DFT results

## gaseous TaMe2, name: dimethyltantalum
ωB97M-V without VV10//ωB97X-D3(BJ) results
μ_tot: 0.01 D

## gaseous GaMe(NMe2)2
PBE0-D3(BJ) results
molecular dipole: 0.22 D
E_HOMO: -5.65 eV
calculated E_LUMO − E_HOMO: 5.35 eV
E_ZPVE: 524.5 kJ/mol
S°(298 K): 471 J/(mol K)
harmonic frequency of the strongest IR band: 2963 cm^-1

## gaseous SnHI3
PBE0-D3(BJ) results
molecular dipole: 1.00 D
E_HOMO: -7.81 eV
calculated E_LUMO − E_HOMO: 4.90 eV
E_ZPVE: 22.8 kJ/mol
S°(298 K): 393 J/(mol K)
harmonic frequency of the strongest IR band: 537 cm^-1

## gaseous WF6(OH2)
PBE0-D3(BJ) results
molecular dipole: 2.20 D
E_HOMO: -9.26 eV
calculated E_LUMO − E_HOMO: 5.05 eV
E_ZPVE: 97.0 kJ/mol
S°(298 K): 482 J/(mol K)
harmonic frequency of the strongest IR band: 715 cm^-1

## gaseous MoO(NHSi(OSiH3)3)F3
ωB97X-D3(BJ) results
μ_tot: 3.68 D

## gaseous MoH(OSiH3)(CO)5
ωB97X-D3(BJ) results
μ_tot: 2.14 D

## neutral Nb atom interacting with a neutral Bi atom in vacuum, lowest state found, a positive value means Bi is the positive end of the dipole
scalar-relativistic r²SCAN results
μ(R = 1.5 Å): -0.03 D
μ(R = 1.6 Å): -0.61 D
μ(R = 1.8 Å): -1.50 D
μ(R = 2 Å): -2.78 D
μ(R = 2.2 Å): -3.29 D
μ(R = 2.4 Å): -3.55 D

## gaseous AlCl3
PBE0-D3(BJ) results
molecular dipole: 0.00 D
E_HOMO: -9.40 eV
calculated E_LUMO − E_HOMO: 7.90 eV
E_ZPVE: 12.7 kJ/mol
S°(298 K): 313 J/(mol K)
harmonic frequency of the strongest IR band: 624 cm^-1

## gaseous Cu(P(CH3)3)Cp
ωB97X-D3(BJ) results
μ_tot: 5.79 D

## neutral Zn atom interacting with a neutral Au atom in vacuum, lowest state found, a positive value means Au is the positive end of the dipole
scalar-relativistic r²SCAN results
μ(R = 1.4 Å): -0.17 D
μ(R = 1.5 Å): -0.22 D
μ(R = 1.6 Å): -0.28 D
μ(R = 1.8 Å): -0.45 D
μ(R = 2 Å): -0.69 D
μ(R = 2.2 Å): -1.00 D

## gaseous Pt(vtms)(CO)3, vtms: vinyltrimethylsilane
PBE0-D3(BJ) results
molecular dipole: 2.49 D
E_HOMO: -6.93 eV
calculated E_LUMO − E_HOMO: 6.00 eV
E_ZPVE: 469.5 kJ/mol
S°(298 K): 590 J/(mol K)
harmonic frequency of the strongest IR band: 2112 cm^-1

## neutral Cl atom interacting with a neutral Ge atom in vacuum, lowest state found, a positive value means Ge is the positive end of the dipole
scalar-relativistic r²SCAN results
μ(R = 0.5 Å): -3.45 D
μ(R = 0.6 Å): -0.58 D
μ(R = 0.7 Å): -1.39 D
μ(R = 0.8 Å): -1.76 D
μ(R = 0.9 Å): -2.11 D
μ(R = 1 Å): -2.45 D

## gaseous [Ga(SiH3)3]2
PBE0-D3(BJ) results
molecular dipole: 0.22 D
E_HOMO: -7.20 eV
calculated E_LUMO − E_HOMO: 5.05 eV
E_ZPVE: 388.3 kJ/mol
S°(298 K): 645 J/(mol K)
harmonic frequency of the strongest IR band: 846 cm^-1

## gaseous CoFCl2, name: dichlorofluorocobalt
ωB97M-V without VV10//ωB97X-D3(BJ) results
μ_tot: 0.64 D

## gaseous Zr(iPr)Cl3
PBE0-D3(BJ) results
molecular dipole: 2.07 D
E_HOMO: -7.45 eV
calculated E_LUMO − E_HOMO: 5.31 eV
E_ZPVE: 249.8 kJ/mol
S°(298 K): 454 J/(mol K)
harmonic frequency of the strongest IR band: 419 cm^-1

## gaseous Si(NMe2)3(SMe)
PBE0-D3(BJ) results
molecular dipole: 1.70 D
E_HOMO: -5.97 eV
calculated E_LUMO − E_HOMO: 5.69 eV
E_ZPVE: 759.1 kJ/mol
S°(298 K): 566 J/(mol K)
harmonic frequency of the strongest IR band: 1025 cm^-1

## neutral Se atom interacting with a neutral Ag atom in vacuum, lowest state found, a positive value means Ag is the positive end of the dipole
scalar-relativistic r²SCAN results
μ(R = 1.3 Å): 0.99 D
μ(R = 1.4 Å): 1.48 D
μ(R = 1.5 Å): 1.88 D
μ(R = 1.6 Å): 2.24 D
μ(R = 1.8 Å): 2.84 D
μ(R = 2 Å): 3.29 D

## neutral N atom interacting with a neutral Si atom in vacuum, lowest state found, a positive value means Si is the positive end of the dipole
scalar-relativistic r²SCAN results
remark: the basis may hold a barely bound electron too tightly
μ(R = 0.15 Å): -1.91 D

## gaseous Ga(SiMe3)Cl2
PBE0-D3(BJ) results
molecular dipole: 4.71 D
E_HOMO: -7.70 eV
calculated E_LUMO − E_HOMO: 6.03 eV
E_ZPVE: 299.4 kJ/mol
S°(298 K): 481 J/(mol K)
harmonic frequency of the strongest IR band: 865 cm^-1

## gaseous Sn(NH2)(NMe2)3
PBE0-D3(BJ) results
molecular dipole: 0.59 D
E_HOMO: -5.75 eV
calculated E_LUMO − E_HOMO: 5.24 eV
E_ZPVE: 709.8 kJ/mol
S°(298 K): 559 J/(mol K)
harmonic frequency of the strongest IR band: 2954 cm^-1

## gaseous Ta(SiH2F)F4
ωB97X-D3(BJ) results
μ_tot: 1.07 D

## gaseous Cu(O2CH)2, name: bis(formato)copper
ωB97M-V without VV10//ωB97X-D3(BJ) results
μ_tot: 0.00 D

## neutral I atom interacting with a neutral Hg atom in vacuum, lowest state found, a positive value means Hg is the positive end of the dipole
scalar-relativistic r²SCAN results
μ(R = 0.9 Å): -0.12 D
μ(R = 1 Å): -1.01 D
μ(R = 1.1 Å): -1.54 D
μ(R = 1.2 Å): -1.52 D
μ(R = 1.3 Å): -1.27 D
μ(R = 1.4 Å): -1.01 D

## neutral V atom interacting with a neutral Bi atom in vacuum, lowest state found, a positive value means Bi is the positive end of the dipole
scalar-relativistic r²SCAN results
μ(R = 2.2 Å): -3.48 D
μ(R = 2.4 Å): -3.62 D

## neutral Ne atom interacting with a neutral Cs atom in vacuum, lowest state found, a positive value means Cs is the positive end of the dipole
scalar-relativistic r²SCAN results
μ(R = 0.6 Å): 1.82 D
μ(R = 0.7 Å): 4.59 D
μ(R = 0.8 Å): 3.46 D
μ(R = 0.9 Å): 3.11 D
μ(R = 1 Å): 2.80 D
μ(R = 1.1 Å): 2.34 D

## neutral Al atom interacting with a neutral Cr atom in vacuum, lowest state found, a positive value means Cr is the positive end of the dipole
scalar-relativistic r²SCAN results
μ(R = 0.45 Å): 4.81 D
μ(R = 0.5 Å): 4.17 D
μ(R = 0.6 Å): 2.75 D
μ(R = 0.7 Å): 1.50 D
μ(R = 0.8 Å): 1.09 D
μ(R = 0.9 Å): 1.88 D

## neutral Li atom interacting with a neutral Mn atom in vacuum, lowest state found, a positive value means Mn is the positive end of the dipole
scalar-relativistic r²SCAN results
μ(R = 1.3 Å): -1.34 D
μ(R = 1.4 Å): -1.44 D
μ(R = 1.5 Å): -1.62 D
μ(R = 1.6 Å): -1.77 D
μ(R = 1.8 Å): -1.86 D
μ(R = 2 Å): -1.88 D

## gaseous ScCl2I
PBE0-D3(BJ) results
molecular dipole: 0.06 D
E_HOMO: -8.07 eV
calculated E_LUMO − E_HOMO: 4.84 eV
E_ZPVE: 8.2 kJ/mol
S°(298 K): 356 J/(mol K)
harmonic frequency of the strongest IR band: 480 cm^-1

## gaseous [Hf(iPr)4]2
PBE0-D3(BJ) results
molecular dipole: 0.18 D
E_HOMO: -6.38 eV
calculated E_LUMO − E_HOMO: 5.81 eV
E_ZPVE: 1923.6 kJ/mol
S°(298 K): 1108 J/(mol K)
harmonic frequency of the strongest IR band: 3001 cm^-1

## gaseous TeH(NEtMe), name: (ethylmethylamido)hydridotellurium
ωB97M-V without VV10//ωB97X-D3(BJ) results
μ_tot: 0.91 D

## gaseous Zn2(C6H14NO)2(Et)2 (C6H14NO has SMILES CC([O-])CCN(C)C), from the crystal with space group P-1, 2 formula units per primitive cell
rev-vdW-DF2 results
total dipole moment μ_tot: 0.00 D
harmonic wavenumber of the lowest-frequency vibrational mode: 27 cm^-1
mean r(Zn–O): 2.010 angstrom
mean r(Zn–C): 1.978 angstrom
mean r(Zn–N): 2.244 angstrom

## gaseous Pt(HCOO)(MeCp)(CH3)2
ωB97X-D3(BJ) results
μ_tot: 4.30 D